Computed values

compound  system  method  result
interstitial nitrogen impurity at the (101) twin interface in C54 TiSi2  1.24 solute atoms per nm², axes named a < b < c  r²SCAN  shortest N-Si contact 1.83 Å; shortest N-Ti contact 2.09 Å; QTAIM (Bader) atomic charge of the N solute -2.37 e; dilation normal to the GB plane relative to the clean GB 0.08 Å
N incorporated interstitially at a (110) twin boundary (TB) in MnP-type NiSi  GB solute coverage = 2.94 atoms nm⁻²  r²SCAN  shortest N-Si contact 1.77 Å; shortest N-Ni contact 1.98 Å; QTAIM (Bader) atomic charge of the N solute -2.25 e; dilation normal to the GB plane relative to the clean GB 0.20 Å